Formula	Symmetry	Case	Theory	Remark	Result
Y6Ge2SnSe3	P-1, #2	-	PBEsol	-	density of electronic states g(E) within roughly 0.4 eV on either side of the Fermi level 0.309 states/eV per atom
PdNi2Au3Sn6	P-3m1, #164	(10-10) face, thickness t = 10.7 Å	HSEsol	-	density of electronic states g(E) within roughly 0.2 eV on either side of the Fermi level 0.393 states/eV per atom
Zr3GaN	Cmcm, #63	substitutional C on the N site, substituted fraction x = 1/6	r2SCAN	-	lattice parameter a 3.398 angstrom; b 11.44 angstrom; c-axis length 8.885 angstrom; average nearest-neighbor distance at the 6-coordinate dopant site 2.296 angstrom; relative change in mean atomic volume 0.626 %
BiGaO3	R-3, #148	-	r2SCAN	-	lattice parameter a 5.128 angstrom
TiNiCu2	P21/m, #11	(010) face, thickness t = 5.6 Å	SevenNet-0 (machine-learned potential)	-	surface formation energy 1.47 J m⁻²
PtCoO2 delafossite	-	substitutional Cl on the O site, substituted fraction x = 1/14	PBEsol	-	density of electronic states g(E) within roughly 0.4 eV on either side of the Fermi level 0.404 states/eV per atom
Ti4SnTe8	I-4m2, #119	neutral Te monovacancy (3-fold site), periodic cell with 26 atoms	TM	-	density of electronic states g(E) within roughly 0.4 eV on either side of the Fermi level 0.561 states/eV per atom; spin polarisation in the vicinity of the Fermi level 40.93 %; M_tot per cell 6.347 Bohr magnetons; largest local spin magnetic moment μ_spin 0.785 Bohr magnetons
Rb2CdCl2Br2	I4/mmm, #139	substitutional Te on the Br site, substituted fraction x = 1/10	DD-r2SCANH	-	calculated HOMO-LUMO energy gap ΔEHL 3.056 eV; M_tot per cell 1 Bohr magnetons; largest local spin magnetic moment μ_spin 0.608 Bohr magnetons
Ti2MoCo3Si3	Amm2, #38	-	TM	-	calculated band-gap energy 0.00 eV
ScInAl2N4	P3m1, #156	(11-20) face, thickness t = 8.3 Å	revTPSS	doubtful: it includes the strain energy of another functional's geometry	surface formation energy 1.41 J m⁻²
Hf4FeCu3	Pmmm	Cd substituting for Cu (next to 4 Cu, 2 Fe and 8 Hf), 1 in 12	MS1	doubtful: it includes the strain energy of another functional's geometry	substitution energy E_sub 0.83 eV
Pd2Au5Ag	Pbam, #55	substitutional Cd on the Ag site, substituted fraction x = 1/4	PET-OMat-S (machine-learned potential)	-	substitution energy E_sub -0.63 eV
Bi3PS3	P21/m, #11	(010) face, thickness t = 4.1 Å	PBEsol	-	mean nearest-neighbour distance 2.592 angstrom; film thickness measured between the outermost atomic centers 2.306 angstrom; minimum interatomic distance 2.555 angstrom
Eu2MgSi2O7	P-421m, #113	substitutional Y on the Eu site, substituted fraction x = 1/8	PBEsol	doubtful	density of electronic states g(E) within roughly 0.4 eV on either side of the Fermi level 0.427 states/eV per atom
RhAg8	I4/mmm	(001) surface, 6.1 Å film	PBEsol	-	surface formation energy 1.28 J m⁻²
Pt3AuZn2	P4/mmm, #123	-	PET-MAD-S 1.6 (machine-learned potential)	-	C44 69.05 GPa; Poisson's ratio (Voigt–Reuss–Hill average) 0.359; longitudinal sound velocity vl (polycrystalline) 3.793 km s⁻¹; isotropic aggregate VS 1.778 km s⁻¹; Debye characteristic temperature from elastic data 241.9 K
YZr2N3	I4/mmm, #139	(001) face, thickness t = 20.9 Å	HSE06	-	work function Φ 1.98 eV
Y8Ge3SbTe4	R-3m, #166	neutral N interstitial, periodic cell with 32 atoms	LDA	-	density of electronic states g(E) within roughly 0.4 eV on either side of the Fermi level 0.202 states/eV per atom
LaNbO4	Cmc21	(110) surface, 7.6 Å film	r2SCAN+D3(BJ)	-	EA 1.92 eV
Sn3GeS3Se5	P3m1, #156	neutral Se monovacancy (site 2 of 5), periodic cell with 48 atoms	r2SCAN+rVV10	-	mean outward displacement of first-shell atoms from the defect site -0.008 angstrom; largest displacement magnitude among host-lattice atoms 0.609 angstrom
MgCu2SiSe4	I-42m, #121	(100) face, thickness t = 8.5 Å	GAM	doubtful: the cells may differ in a second way, such as a distortion that only some of them made, so their differences needn't come from the stated change	ionization potential 5.25 eV
In5AlAs6	R3	neutral Al-on-In antisite (site 1 of 3), 24-atom cell	r2SCAN	-	mean outward displacement of first-shell atoms from the defect site -0.141 angstrom; largest displacement magnitude among host-lattice atoms 0.151 angstrom
Ca2AuO2Br	R-3m	neutral H interstitial, 24-atom cell, from the pure elements	LDA	doubtful: it includes the strain energy of another functional's geometry	formation energy 0.74 eV
orthorhombic perovskite NaCoF3	-	(100) face, thickness t = 5.6 Å	HSE06	not the ground state	ionization potential 6.78 eV